Crystal	Case	Method	Remark	Result
(01-12) surface of GaF₃ with one extra GaF₃ unit	ligand transfer F* + Si(CH3)4 → CH3* + SiF(CH3)3, which hands CH3 to the added Ga atom (originally bonded to 6 F), 2.01 nm² cell	r2SCAN+rVV10	this method missed its lab check on barriers; a higher saddle may lie on the way; a surface atom is also pulled from its site; the barrier may be largely the molecule's release from another site; the saddle covers only part of the step; the saddle may be that of another motion	activation barrier relative to the adsorbed state 1.38 eV; E_TS − E_separated reactants 0.31 eV; transition-state energy relative to the adsorbed products 2.43 eV
4H-SiC(0001), with one H on each top Si atom	etch step (*C)3Si• + CH3Cl(g) → (*C)3SiCl + CH3(g) (the dangling bond taking Cl from CH3Cl), 0.98 nm² cell	r2SCAN+rVV10	this method missed its lab check on barriers; on the hexagonally stacked one of this polytype's two terraces; semilocal DFT tends to lower or remove radicals' barriers	activation barrier relative to the adsorbed reactants 0.08 eV; energy of the transition state with respect to the infinitely separated reactants -0.11 eV; backward activation energy E_a,b (adsorbed products as reference) 1.18 eV; overall energy barrier (largest increase from any state to a subsequent one, including desorption) 0.09 eV
hydroxylated m-HfO₂(-111) (2.3 terminal OH nm⁻², 2.3 bridging OH nm⁻²)	reaction O-H* + TiI4 → O-TiI3* + HI (first ligand exchange), 1.31 nm² cell	RPBE//r2SCAN+rVV10	r2SCAN+rVV10 missed its lab check on barriers; a lower path may exist	reaction barrier measured from an intermediate 0.97 eV; barrier height measured from the separated reactants 1.00 eV; reverse activation energy from an intermediate 0.95 eV; overall energy barrier including desorption (largest rise from any state to a subsequent one) 1.00 eV
hexagonal La₂O₃(0001) hydroxylated to 10.0 OH/nm²	reaction O-Zr(C5H5)(NMe2)2* + H2O → O-Zr(C5H5)(NMe2)(OH)* + HNMe2 (co-reactant's ligand exchange; following O-H* + ZrCp(NMe2)3 → O-Zr(C5H5)(NMe2)2* + HNMe2; the grafted Zr is bonded to one O and one OH of the surface), 1.20 nm² cell	ωB97M-V//r2SCAN+rVV10	r2SCAN+rVV10 missed its lab check on barriers; the barrier may be largely the molecule's release from another site	activation barrier relative to the adsorbed state 0.47 eV; E_TS − E(separated reactants) -0.31 eV; energy barrier of the reverse surface reaction, from adsorbed products 0.83 eV
bare monoclinic ZrO2(001)	etch step ClF3(g) → ClF (near the surface, with no covalent bond to it) + 2 F (each on 2 Zr), with the surface's O-Zr and O-O formed (ClF3 breaking its Cl-F bond), 1.07 nm² cell	r2SCAN+rVV10	not checked against measurements; no saddle was found; the surface is metastable, as it has a lower form	activation energy from the initial state 0.00 eV
(0001) surface of α-Al₂O₃, hydroxylated with 15.3 bridging OH per nm²	reaction O-H* + O-Al(acac)2* → (O)2Al(acac)* + Hacac (later ligand exchange; following O-H* + Al(acac)3 → O-Al(acac)2* + Hacac; the grafted Al is bonded to one O and two OH of the surface), 1.37 nm² cell	rev-vdW-DF2//r2SCAN+rVV10	r2SCAN+rVV10 missed its lab check on barriers	activation energy E_a 0.62 eV; reverse energy barrier from the product state before desorption 0.22 eV
NH₂/NH-terminated β-Si₃N₄(0001) (6.0 NH₂/nm², 6.0 NH/nm²)	etch step (*N)2(*NH)SiCl + HF(g) → (*N)2(*NH)SiF + HCl(g) (HF replacing Cl), 1.50 nm² cell	RPBE//r2SCAN+rVV10	r2SCAN+rVV10 missed its lab check on barriers	activation barrier relative to the adsorbed reactants 1.53 eV
otherwise H-passivated Ge(001)-2×1 surface	reaction SiHCl3(g) → SiHCl2* + Cl* (dissociative adsorption; SiHCl2 goes to the Ge atom and Cl to the Ga atom) at the two atoms of one dimer (bare Ge and bare Ga), 2.56 nm² cell	RPBE//r2SCAN+rVV10	r2SCAN+rVV10 missed its lab check on barriers	activation barrier relative to the adsorbed state 0.44 eV; E_TS − E(separated reactants) 0.81 eV; reverse barrier height E_b,rev 1.34 eV; effective energy barrier (largest climb from any state to any later state on the path) 0.81 eV
α-cristobalite SiO₂(101) surface with a single-silanol density of 4.9 nm⁻²	reaction O-MoCl4* + H2O2 → O-MoCl3(OOH)* + HCl (co-reactant's ligand exchange; following O-H* + MoCl5 → O-MoCl4* + HCl; the grafted Mo is bonded to one O of the surface), 1.63 nm² cell	HSE06-D3(BJ)//r2SCAN+rVV10	r2SCAN+rVV10 missed its lab check on barriers; a lower path may exist; the saddle may be that of another motion	activation barrier relative to the adsorbed state 0.96 eV; E_TS − E(separated reactants) 0.03 eV
bare Pt(111)	reaction AlMe3 → AlMe2* + Me* (dissociative adsorption), 1.07 nm² cell	rev-vdW-DF2//r2SCAN+rVV10	r2SCAN+rVV10 missed its lab check on barriers; a higher saddle may lie on the way; its electronic state is in doubt; other bonds change too; the saddle covers only a later part of the step	activation energy from the start of the reaction path 0.04 eV; E_TS − E(separated reactants) -2.54 eV
a-Zn₂SiO₄	reaction Si-O + H2 → Si-H + H-O of one molecule with one Si-O bond, at one 1.6 Å bond picked for a low transition state, with the attacked Si bonded to 4 O, and the leaving O to 1 Si and 1 Zn at an angle of 109° to the bond	r2SCAN on r2SCAN+rVV10 geometries	barely checked against measurements; a learned potential made the glass; probably about 0.2 eV too low, to judge by coupled cluster on molecules; the search is unsure in glasses with a metal; reducing the cations instead may be far more favourable; the highest of 2 saddles; includes the molecule's move from another atom, where it may react more easily; a higher saddle may lie on the way	E_TS − E(lowest state of the molecule beside the bond) 1.23 eV
θ-TaN(0001), with a full layer of NH in the places of the next N	reaction N-H* + SiMe3(NMe2) → N-SiMe3* + HNMe2 (first ligand exchange), 0.89 nm² cell	r2SCAN+rVV10	this method missed its lab check on barriers; its electronic state is in doubt	activation barrier relative to the adsorbed state 2.77 eV; E_TS − E(separated reactants) 2.04 eV; energy barrier of the reverse surface reaction, from adsorbed products 2.88 eV; overall energy barrier including desorption (largest rise from any state to a later one) 2.77 eV
c(4×4)α reconstruction of clean GaAs(001)	reaction H2S(g) → SH* + H* (dissociative adsorption; SH goes to the Ga atom and H to the As atom) at the two atoms of one dimer (bare Ga and bare As), the dimer is the middle one of its block, 1.28 nm² cell	r2SCAN+rVV10	this method missed its lab check on barriers	activation barrier relative to the adsorbed state 0.74 eV; E_TS − E(separated reactants) 0.07 eV; reverse barrier height E_b,rev 0.84 eV
Ge(111), with one H on each top Ge atom	reaction Ge-H* + AlMe3 → Ge-AlMe2* + CH4 (ligand exchange on a hydrogen-ended surface), 1.25 nm² cell	ωB97M-V//r2SCAN+rVV10	not checked against measurements	activation barrier relative to the adsorbed state 1.12 eV; E_TS − E(separated reactants) 0.66 eV; energy barrier of the reverse surface reaction, from adsorbed products 1.74 eV; overall energy barrier including desorption (largest rise from any state to a later one) 1.12 eV
anatase TiO₂(001) with a terminal hydroxyl coverage of 4.7 OH/nm²	reaction O-H* + O-Ti(OMe)3* → (O)2Ti(OMe)2* + MeOH (later ligand exchange; following O-H* + Ti(OMe)4 → O-Ti(OMe)3* + MeOH; the grafted Ti is bonded to one O and one OH of the surface), 1.28 nm² cell	rev-vdW-DF2//r2SCAN+rVV10	r2SCAN+rVV10 missed its lab check on barriers; may be largely strain	forward activation energy 0.70 eV; energy barrier of the reverse surface reaction, from adsorbed products 0.03 eV
clean RuO₂(110)	etch step CCl4(g) → CCl3 (on 1 Ru) + Cl (on 1 Ru), where the CCl3 is held only through its Cl, with no bond from its C to the surface (CCl4 breaking its C-Cl bond), 1.18 nm² cell	rev-vdW-DF2//r2SCAN+rVV10	not checked against measurements; its electronic state is in doubt; r2SCAN+rVV10's magnetism here may be an artefact	activation barrier relative to the adsorbed state 0.28 eV; E_TS − E_separated reactants -0.82 eV; overall activation barrier (maximum energy increase from any state to a subsequent one) 0.34 eV
a-GeSe₂	reaction Se-Se + HCl → Se-Cl + H-Se of one molecule with one Se-Se bond, at one 2.34 Å bond picked for a low transition state and for a low product, with the attacked Se bonded to 1 Se and 1 Ge, and the leaving Se to 1 Se and 1 Ge at an angle of 101° to the bond	PBE0-D3(BJ) on r2SCAN+rVV10 geometries	barely checked against measurements; a learned potential made the glass; other bonds change too; probably about 0.2 eV too low, to judge by coupled cluster on molecules; the highest of 2 saddles; the attacked bond doesn't fully break	E_TS − E(lowest state of the molecule beside the bond) 1.55 eV
amorphous hydrogenated silicon with 10 at.% hydrogen content (simulated as H₁₂Si₁₀₈)	reaction Si-H + HCl → Si-Cl + H2 of one molecule with one Si-H bond, at one 1.5 Å bond picked as typical, with the attacked Si bonded to H at 1.50, Si at 2.38, Si at 2.39 and Si at 2.41 Å, and the leaving H to 1 Si	r2SCAN on r2SCAN+rVV10 geometries	barely checked against measurements; a learned potential made the glass; probably about 0.2 eV too low, to judge by coupled cluster on molecules	E_TS − E(lowest state of the molecule beside the bond) 0.45 eV
(10-14) surface of MgCl₂	ligand transfer Cl* + CF3COOH → CF3COO* + HCl, which hands CF3COO to a top Mg atom (originally bonded to 5 Cl), 1.56 nm² cell	HSE06-D3(BJ)//r2SCAN+rVV10	r2SCAN+rVV10 missed its lab check on barriers; a lower path may exist	activation barrier relative to the adsorbed state 0.73 eV; E_TS − E_separated reactants -0.26 eV; transition-state energy relative to the adsorbed products 0.11 eV; overall barrier including desorption (largest rise from any state to a later one) 0.95 eV
β-ZrF4(-111)	ligand transfer F* + Hhfac → hfac* + HF, which hands hfac to a top Zr atom (originally bonded to 6 F), 1.80 nm² cell	r2SCAN+rVV10	this method missed its lab check on barriers; the barrier may be largely the molecule's release from another site	activation barrier relative to the adsorbed state 0.86 eV; E_TS − E_separated reactants -0.19 eV; transition-state energy relative to the adsorbed products 0.13 eV; overall barrier including desorption (largest rise from any state to a later one) 0.91 eV
clean GaSb(110) surface	reaction AsH3(g) → AsH2* + H* (dissociative adsorption; AsH2 goes to the Ga atom and H to the Sb atom) at two bonded surface atoms (bare Ga and bare Sb), 1.58 nm² cell	ωB97M-V//r2SCAN+rVV10	r2SCAN+rVV10 missed its lab check on barriers	activation barrier relative to the adsorbed state 1.38 eV; E_TS − E(separated reactants) 0.72 eV; reverse barrier height E_b,rev 0.97 eV
OH-passivated Si(111) with one OH per outermost Si atom	etch step (*Si)3Si(OH) + HF(g) + H2O(g) → (*Si)3SiF + H2O(g) + H2O(g) (HF replacing OH, with H2O as the proton's relay), 1.15 nm² cell	HSE06-D3(BJ)//r2SCAN+rVV10 with a CCSD(T) cluster correction	r2SCAN+rVV10 missed its lab check on barriers; a higher saddle may lie on the way	activation barrier relative to the adsorbed reactants 1.06 eV; energy of the transition state with respect to the infinitely separated reactants -0.41 eV; backward activation energy E_a,b (adsorbed products as reference) 0.95 eV; overall energy barrier (largest increase from any state to a subsequent one, including desorption) 1.18 eV
hydroxylated rutile-SnO₂(110) carrying 4.7 terminal OH nm⁻² and 4.7 bridging OH nm⁻²	reaction O-H* + Sn(OMe)4 → O-Sn(OMe)3* + MeOH (first ligand exchange), 1.29 nm² cell	ωB97M-V//r2SCAN+rVV10	r2SCAN+rVV10 missed its lab check on barriers; a barrierless path may exist; a lower path may exist; other bonds change too; sensitive to the slab's thickness	activation barrier relative to the adsorbed state 0.45 eV; E_TS − E(separated reactants) -1.48 eV; energy barrier of the reverse surface reaction, from adsorbed products 0.02 eV; overall energy barrier including desorption (largest rise from any state to a later one) 1.05 eV
Si₅₂N₅₆H₁₆ model of Si-rich a-SiN:H with 13% hydrogen content	reaction Si-H + NH3 → Si-NH2 + H2 of one molecule with one Si-H bond, at one 1.48 Å bond picked as typical, with the attacked Si bonded to H at 1.48, N at 1.75, N at 1.77 and Si at 2.41 Å, and the leaving H to 1 Si	r2SCAN+rVV10	barely checked against measurements; the glass is a bond-switching model; other bonds change too; probably about 0.2 eV too low, to judge by coupled cluster on molecules; includes the molecule's move from another atom, where it may react more easily	E_TS − E(lowest state of the molecule beside the bond) 2.07 eV
InGaZnO₄ (amorphous, OH coverage 6.9 nm⁻²)	reaction O-H* + SiH2I2 → O-SiH2I* + HI (first ligand exchange), 1.16 nm² cell	HSE06-D3(BJ)//r2SCAN+rVV10	r2SCAN+rVV10 missed its lab check on barriers; a higher saddle may lie on the way; one patch of a glass that a learned potential made; the saddle covers only part of the step	E_a as the largest rise from a minimum to a saddle point 0.78 eV; barrier height measured from the separated reactants -0.56 eV; reverse activation energy from an intermediate 1.54 eV; overall energy barrier including desorption (largest rise from any state to a subsequent one) 1.31 eV
MoO₃(010) (α phase, bare surface)	ligand transfer O* + GeF4 → O-GeF3* + F*, which hands F to a top Mo atom (originally bonded to 6 O), 1.29 nm² cell	r2SCAN+rVV10	not checked against measurements; the slab may be too thin	activation barrier relative to the adsorbed state 0.73 eV; E_TS − E_separated reactants 0.31 eV; transition-state energy relative to the final state, E_TS − E_FS 0.13 eV; overall activation barrier (maximum energy increase from any state to a subsequent one) 0.73 eV
hydroxylated bixbyite In2O3(111), with 3.4 bridging OH per nm²	reaction O-SnI3* + H2O → O-SnI2(OH)* + HI (co-reactant's ligand exchange; following O-H* + SnI4 → O-SnI3* + HI; the grafted Sn is bonded to one O and one OH of the surface), 1.78 nm² cell	r2SCAN+rVV10	this method missed its lab check on barriers; a higher saddle may lie on the way; a lower path may exist; the barrier may be largely the molecule's release from another site	activation barrier relative to the adsorbed state 1.59 eV; E_TS − E(separated reactants) 0.48 eV; energy barrier of the reverse surface reaction, from adsorbed products 0.21 eV; overall energy barrier including desorption (largest rise from any state to a later one) 1.86 eV
amorphous Si₃₆O₇₅H₆ cell representing SiO₂ with one OH per six silicon atoms	reaction Si-OH + HBr → Si-Br + H2O of one molecule with one Si-OH bond, mean over 3 typical bonds	r2SCAN on r2SCAN+rVV10 geometries	barely checked against measurements; the glass is a bond-switching model; probably about 0.2 eV too low, to judge by coupled cluster on molecules; a higher saddle may lie on the way; at some sites a higher saddle may lie on the way	E_TS − E(lowest state of the molecule beside the bond) 1.00 eV
hydroxylated β-Ga₂O₃(010) surface (5.8 terminal OH nm⁻², 5.8 bridging OH nm⁻²)	reaction O-Sn(NMe2)3* + H2O → O-Sn(NMe2)2(OH)* + HNMe2 (co-reactant's ligand exchange; following O-H* + Sn(NMe2)4 → O-Sn(NMe2)3* + HNMe2; the grafted Sn is bonded to one O and one OH of the surface), 1.37 nm² cell	RPBE//r2SCAN+rVV10	r2SCAN+rVV10 missed its lab check on barriers; a higher saddle may lie on the way; the reference surface relaxed to a lower form; the saddle may be that of another motion	activation barrier relative to the adsorbed state 1.27 eV; E_TS − E(separated reactants) 0.99 eV; energy barrier of the reverse surface reaction, from adsorbed products 0.70 eV
H-passivated AlN(0001), except at the reaction site	reaction Ga(C2H5)3(g) + NH2* → NH(Ga(C2H5)2)* + C2H6(g) (exchange with a surface group; the two bonds swap partners) at a surface Al atom, H on three top atoms in four, a neighbouring Al bears H, 1.00 nm² cell	HSE06-D3(BJ)//r2SCAN+rVV10	not checked against measurements; a higher saddle may lie on the way; a lower path may exist; the saddle covers only a later part of the step; the saddle may be that of another motion; the surface rearranged as it relaxed	reaction barrier starting from an intermediate, E_act 1.37 eV; E_TS − E(separated reactants) -1.29 eV; overall energy barrier including desorption (largest rise from any state to a later one) 1.80 eV
clean InP(110) surface	reaction Sb(CH3)3(g) → Sb(CH3)2* + CH3* (dissociative adsorption; Sb(CH3)2 goes to the P atom and CH3 to the In atom) at two top atoms that face each other across a trough (bare In and bare P), 1.47 nm² cell	r2SCAN+rVV10	this method missed its lab check on barriers	energy barrier relative to the adsorbed reactants 1.16 eV; barrier height measured from the separated reactants 0.05 eV; energy barrier in the reverse direction 0.72 eV
a-Si₂N₂O slab carrying 1.7 NH₂, 3.4 OH and 3.4 NH per nm² of surface	etch step (*N)(*O)2Si(NH2) + H2O(g) → (*N)(*O)Si(NH2)(OH) + *OH (H2O breaking the Si-O back bond), at the Si that starts bonded to O at 1.63, O at 1.64, N at 1.71 and N at 1.72 Å, whose 1.63 Å bond breaks, 1.18 nm² cell	rev-vdW-DF2//r2SCAN+rVV10	r2SCAN+rVV10 missed its lab check on barriers; a higher saddle may lie on the way; its edge-sharing tetrahedra may be unusually reactive; one patch of a glass that a learned potential made; one site of one small amorphous model; the surface is metastable, as it has a lower form	activation barrier relative to the adsorbed reactants 1.50 eV; energy of the transition state with respect to the infinitely separated reactants 0.65 eV; back-reaction barrier 0.37 eV